Formula, System, Method, Remark, Quadrupole coupling C_Q of ⁷¹Ga [MHz]
amorphous oxide with a metal composition of In:Ga:Zn = 2:1:1, "Ga atom (bonded to 5 O; 2.77 Å from the defect) at an O vacancy holding two H (charge 0; as two H on metals; the missing O was bonded to 2 Ga and 1 Zn; nearest metals Ga at 1.9 Å, Zn at 1.9 Å, Ga at 2.2 Å, Ga at 2.8 Å and In at 3.6 Å)", LAK on r2SCAN geometries, "such values missed their lab check; a learned potential made the glass; includes a lasting rearrangement of the glass; the sign means little, as η is near 1", 8.0